crystal & symmetry & theory & enthalpy of formation [eV per atom] & experimental value \\
\hline
Hf$_2$ZrMoO$_8$ & #25 & PBE & -2.9 & - \\
Al$_2$Cu & #12 & LDA & -0.1 & Al2Cu (θ, I4/mcm): formation enthalpy -40.2 kJ/mol \\